Calculations on a neutral He interstitial in CuSeO4 (space group C2/c) (36-atom cell) with DFT-LDA yield a total spin moment per cell of 6 Bohr magnetons and a largest on-site spin moment of 0.584 Bohr magnetons.

Calculations on a neutral vacancy on the palladium sublattice ($\mathrm{V_{Pd}}$) (site 5 of 5) in CrPd$_{14}$Te (space group P4/mmm) (32-site supercell) with HISS yield a total spin moment per cell of 3.234 Bohr magnetons and a largest on-site spin moment of 3.695 Bohr magnetons.

With BEEF-vdW, we obtain for sulfur at the oxygen position ($\mathrm{S_{O}}$) (next to 2 Fe and 2 Ti) in FeTi$_2$O$_5$ (iron dititanate) (space group P$\bar{1}$) (1 of 20 replaced) a total spin moment per cell of 0.000 Bohr magnetons and a largest on-site spin moment of 3.523 Bohr magnetons.

With r2SCAN meta-GGA, we obtain for platinum at the zinc position ($\mathrm{Pt_{Zn}}$) (site 1 of 2) in 4H-zinc(II) sulfide (1 of 16 replaced) (remark: doubtful: the moment doesn't fit the electron count, so bands are partly filled on this k-mesh) a total spin moment per cell of 1.778 Bohr magnetons and a largest on-site spin moment of 0.779 Bohr magnetons.

With r2SCAN meta-GGA, we obtain for Cd substituting for Mo (site 2 of 2) in Zn3Mo2O9 (space group P21/m) (1 in 4) a total spin moment per cell of 4 Bohr magnetons and a largest on-site spin moment of 0.866 Bohr magnetons.

With r2SCAN meta-GGA, we obtain for iron at the tin position ($\mathrm{Fe_{Sn}}$) in Sr$_2$SnO$_4$ (strontium orthostannate) (space group Cmce) (1 of 4 replaced) a total spin moment per cell of 4 Bohr magnetons and a largest on-site spin moment of 3.310 Bohr magnetons.

Calculations on a neutral sulfur-on-silver antisite ($\mathrm{S_{Ag}}$) in SrLaAgS$_2$Te (space group Cmcm) (36-site supercell) with vdW-DF-C09 (remark: doubtful) yield a total spin moment per cell of 0.328 Bohr magnetons and a largest on-site spin moment of 0.089 Bohr magnetons.

Calculations on neutral hydrogen in an interstitial position ($\mathrm{H_{i}}$) in zinc blende gallium antimonide (space group F$\bar{4}$3m) (32-site supercell) with DFT-LDA (remark: doubtful) yield a total spin moment per cell of 0.000 Bohr magnetons and a largest on-site spin moment of 0.000 Bohr magnetons.

With r2SCAN meta-GGA, we obtain for S substituting for Cl in Rb4AuI2Cl (space group P2/m) (1 in 4) a total spin moment per cell of 1 Bohr magnetons and a largest on-site spin moment of 0.885 Bohr magnetons.

Calculations on Ru substituting for Fe (site 1 of 2) in Sr2LaFe3O9 (space group P-3m1) (1 in 9) with HISS yield a total spin moment per cell of 39 Bohr magnetons and a largest on-site spin moment of 3.977 Bohr magnetons.

With r2SCAN+D3(BJ), we obtain for a neutral vacancy on the oxygen sublattice ($\mathrm{V_{O}}$) (next to 3 Y) in BaY$_2$O$_4$ (barium yttrium oxide) (space group Cmcm) (28-site supercell) a total spin moment per cell of 0.000 Bohr magnetons and a largest on-site spin moment of 0.000 Bohr magnetons.

With DFT-LDA, we obtain for a neutral K vacancy in K2PdF6 (space group P-3m1) (27-atom cell) a total spin moment per cell of 1 Bohr magnetons and a largest on-site spin moment of 0.126 Bohr magnetons.

Calculations on manganese at the chromium position ($\mathrm{Mn_{Cr}}$) in CrF$_5$ (chromium pentafluoride) (space group Pbcm) (1 of 4 replaced) with r2SCAN meta-GGA yield a total spin moment per cell of 5 Bohr magnetons and a largest on-site spin moment of 1.897 Bohr magnetons.

With WC, we obtain for Pt substituting for Ag in Ag2CdSiSe4 (space group I-42m) (1 in 8) (remark: doubtful) a total spin moment per cell of 0.255 Bohr magnetons and a largest on-site spin moment of 0.099 Bohr magnetons.

With optB88-vdW, we obtain for a neutral lanthanum-on-cadmium antisite ($\mathrm{La_{Cd}}$) in CsLaCdTe$_3$ (space group Cmcm) (36-site supercell) a total spin moment per cell of 1 Bohr magnetons and a largest on-site spin moment of 0.323 Bohr magnetons.

With TM, we obtain for a neutral thallium-on-astatine antisite ($\mathrm{Tl_{At}}$) in TlAt (thallium astatide) (space group Fm$\bar{3}$m) (32-site supercell) (remark: doubtful: the moment doesn't fit the electron count, so bands are partly filled on this k-mesh) a total spin moment per cell of 1.88 Bohr magnetons and a largest on-site spin moment of 0.229 Bohr magnetons.

With r2SCAN meta-GGA, we obtain for a neutral vacancy on the zinc sublattice ($\mathrm{V_{Zn}}$) in Fe$_3$ZnC (space group Pm$\bar{3}$m) (35-site supercell) (remark: doubtful) a total spin moment per cell of 49.57 Bohr magnetons.

With DFT (PBEsol), we obtain for a neutral F vacancy (site 1 of 3) in Mn3ZnF8 (space group C222) (36-atom cell) (remark: not the ground state) a total spin moment per cell of 44 Bohr magnetons and a largest on-site spin moment of 4.372 Bohr magnetons.

With DFT (PBEsol), we obtain for Ni substituting for Zn (site 2 of 2) in MgZn3O4 (space group C2/m) (8.33% Ni) a total spin moment per cell of 2.03 Bohr magnetons and a largest on-site spin moment of 1.548 Bohr magnetons.

Calculations on Te substituting for Cu in chalcopyrite CuBSe2 (space group I-42d) (1 in 10) with r2SCAN+rVV10 yield a total spin moment per cell of 1 Bohr magnetons and a largest on-site spin moment of 0.298 Bohr magnetons.

With rMS-RPBEl, we obtain for a neutral vacancy on the zinc sublattice ($\mathrm{V_{Zn}}$) (site 1 of 4) in Mg$_2$CdZn$_4$O$_7$ (space group R3m) (42-site supercell) a total spin moment per cell of 2 Bohr magnetons and a largest on-site spin moment of 0.373 Bohr magnetons.

With DFT (PBEsol), we obtain for cadmium at the vanadium position ($\mathrm{Cd_{V}}$) in tetragonal lanthanum vanadate (space group I4$_1$/amd) (1 of 6 replaced) (remark: doubtful) a total spin moment per cell of 2.996 Bohr magnetons and a largest on-site spin moment of 0.474 Bohr magnetons.

With r2SCAN+D3(BJ), we obtain for a neutral vacancy on the fluorine sublattice ($\mathrm{V_{F}}$) (site 1 of 3) in BaTiF$_5$ (space group C2/c) (42-site supercell) a total spin moment per cell of 7 Bohr magnetons and a largest on-site spin moment of 0.880 Bohr magnetons.

With r2SCAN+D3(BJ)-ATM, we obtain for a neutral vacancy on the francium sublattice ($\mathrm{V_{Fr}}$) in FrSbO$_3$ (space group P$\bar{1}$) (30-site supercell) (remark: doubtful: it relaxed to a cell whose proportions differ from the given one's by over 8%) a total spin moment per cell of 1 Bohr magnetons and a largest on-site spin moment of 0.551 Bohr magnetons.

With r2SCAN meta-GGA, we obtain for bismuth at the tin position ($\mathrm{Bi_{Sn}}$) in Sr$_4$SnO$_6$ (space group R$\bar{3}$c) (1 of 4 replaced) a total spin moment per cell of 1 Bohr magnetons and a largest on-site spin moment of 0.145 Bohr magnetons.

With TASK, we obtain for a Rb-on-Sr substitution in strontium cobalt tantalum oxide Sr2CoTaO6 (space group #225) (1 out of 8) (remark: doubtful: the cells may be in different spin or electronic states, so their differences needn't come from the stated change) a total spin moment per cell of 17 Bohr magnetons and a largest on-site spin moment of 3.179 Bohr magnetons.

With rVV10, we obtain for a neutral As interstitial in AsS (space group P212121) (32-atom cell) a total spin moment per cell of 1 Bohr magnetons and a largest on-site spin moment of 0.239 Bohr magnetons.

With r2SCAN meta-GGA, we obtain for iron at the iridium position ($\mathrm{Fe_{Ir}}$) (next to 10 Ir and 2 Mn) in MnIr$_8$ (space group I4/mmm) (1 of 24 replaced) (remark: doubtful) a total spin moment per cell of 7.676 Bohr magnetons.

Calculations on gold at the germanium position ($\mathrm{Au_{Ge}}$) in GeI$_2$ (germanium diiodide) (space group P6$_3$mc) (1 of 8 replaced) with rVV10 yield a total spin moment per cell of 1 Bohr magnetons and a largest on-site spin moment of 0.264 Bohr magnetons.

With mBJ, we obtain for germanium at the nitrogen position ($\mathrm{Ge_{N}}$) (3-fold site) in Si$_2$CN$_4$ (space group Pc) (1 of 16 replaced) a total spin moment per cell of 1 Bohr magnetons and a largest on-site spin moment of 0.474 Bohr magnetons.

With PBEsol+SOC, we obtain for cobalt at the zinc position ($\mathrm{Co_{Zn}}$) in B3 zinc(II) oxide (1 of 16 replaced) a total spin moment per cell of 3.071 Bohr magnetons, a largest on-site spin moment of 2.495 Bohr magnetons and a maximum absolute site-resolved orbital moment m$_{orb}$ of 0.168 Bohr magnetons.

Calculations on a neutral H vacancy in AgF2H (space group R-3m) (32-atom cell) with DFT-LDA yield a total spin moment per cell of 1 Bohr magnetons and a largest on-site spin moment of 0.115 Bohr magnetons.